Formula; Space group; System; Theory; Result
CaOF; No. 12; -; SevenNet-0 (machine-learned potential); "shear modulus (VRH average) 34.81 GPa; Young's modulus E in the Hill approximation 89.17 GPa; Hill-averaged Poisson ratio 0.281; isotropic aggregate VP 6.077 km/s; shear sound speed (polycrystalline) 3.356 km/s; Debye temperature ΘD from the average sound velocity 468.2 K"
Bi4P2Se3; No. 164; -; MACE-MPA-0+D3(BJ) (machine-learned potential); "shear modulus (VRH average) 15.44 GPa; Young's modulus E in the Hill approximation 41.54 GPa; elastic constant C11 72.71 GPa; elastic constant C12 33.19 GPa; elastic constant C13 36.12 GPa; elastic constant C33 51.94 GPa"
Ca2AlNbO6; Fm-3m; -; SevenNet-l3i5 (machine-learned potential); "shear modulus (VRH average) 91.56 GPa; Young's modulus E in the Hill approximation 234.1 GPa; elastic constant C11 297.1 GPa; elastic constant C12 115.4 GPa; elastic constant C44 92.04 GPa; Hill-averaged Poisson ratio 0.278"
Sc2GeS4; No. 12; -; MACE-MPA-0 (machine-learned potential); "shear modulus (VRH average) 30.94 GPa; Young's modulus E in the Hill approximation 78.48 GPa; Hill-averaged Poisson ratio 0.269; isotropic aggregate VP 5.558 km/s; shear sound speed (polycrystalline) 3.127 km/s; Debye temperature ΘD from the average sound velocity 370.8 K"
MnFe3Ni12; P4/mmm; -; PET-OMat-S (machine-learned potential); "shear modulus (VRH average) 94.21 GPa; Young's modulus E in the Hill approximation 237.8 GPa; elastic constant C11 241.1 GPa; elastic constant C12 128.2 GPa; elastic constant C13 129.6 GPa; elastic constant C33 241.2 GPa"
Na3BrI2; No. 9; P1 order with 56% unlike pairs; MACE-MPA-0 (machine-learned potential); "shear modulus (VRH average) 1.40 GPa; Young's modulus E in the Hill approximation 4.04 GPa; highest Γ-point phonon frequency of the simulation cell 164.2 cm^-1; energy difference ΔE with respect to the Imm2 ordered configuration -0.569 meV atom⁻¹; Hill-averaged Poisson ratio 0.445; isotropic aggregate VP 2.321 km/s"
In2BiSb; No. 115; -; PBEsol; "shear modulus (VRH average) 16.19 GPa; Young's modulus E in the Hill approximation 42.65 GPa; elastic constant C11 63.61 GPa; elastic constant C12 21.86 GPa; elastic constant C13 31.62 GPa; elastic constant C33 53.15 GPa"
Cd6S5Te; No. 146; -; PET-OMat-S (machine-learned potential); "shear modulus (VRH average) 16.13 GPa; Young's modulus E in the Hill approximation 43.62 GPa; elastic constant C11 72.14 GPa; elastic constant C12 41.31 GPa; elastic constant C13 33.44 GPa; elastic constant C33 80.43 GPa"